According to HSE06, a Si atom (bonded to 1 H at 1.59 Å and 3 Si at 2.33 to 2.34 Å; bonded to the added H; 8.6 Å into the Si from the interface) at interstitial H (charge +1; 8.3 Å into the Si from the interface) in a stack of Si(001)–SiO$_{2}$ interface model 3 (remark: one small model of the interface) has a ground-state IAO charge of Si of 0.23 e.